Calculated properties

crystal & space group & case & theory & remark & result \\
\hline
Pd$_2$GeSi & P2$_1$ & +2.4% (001) biaxial strain & SCAN & - & mean density of states in a window of roughly ±0.2 eV centred on E$_F$ 0.322 states/eV per atom \\
Ni2FeMo & P4/mmm & - & PW91 & - & mean density of states in a window of roughly ±0.2 eV centred on E$_F$ 0.800 states/eV per atom; average electron speed at the Fermi level 3.381 10⁵ m/s; spin polarisation in the vicinity of the Fermi level -27.21 %; largest atomic spin magnetic moment 2.671 Bohr magnetons \\
WC-type niobium nitride & P$\bar{6}$m2 & - & MS2 & - & mean density of states in a window of roughly ±0.2 eV centred on E$_F$ 0.087 states/eV per atom \\
BaSi$_2$ (barium disilicide) & P6/mmm & at p = 2 GPa & PW91+SOC & - & mean density of states in a window of roughly ±0.2 eV centred on E$_F$ 0.560 states/eV per atom \\
NiSi2 & Fm-3m & - & RPBE & - & mean density of states in a window of roughly ±0.2 eV centred on E$_F$ 0.307 states/eV per atom; average electron speed at the Fermi level 7.057 10⁵ m/s \\
ZrTaGe2 (zirconium tantalum germanide) & Pmm2 & uniaxial strain ε = -1.6% along [010] & WC & - & mean density of states in a window of roughly ±0.2 eV centred on E$_F$ 0.534 states/eV per atom \\
PdNi$_3$GeSi$_3$ & Pm & under biaxial strain of +2% in the (100) plane, other dimensions fixed & WC & - & mean density of states in a window of roughly ±0.2 eV centred on E$_F$ 0.310 states/eV per atom \\
LaRe$_3$Si$_2$ & P6/mmm & +1% (0001) biaxial strain & PBEsol & doubtful: the k-mesh, or the interpolation on it, may be too coarse & mean density of states in a window of roughly ±0.2 eV centred on E$_F$ 0.836 states/eV per atom \\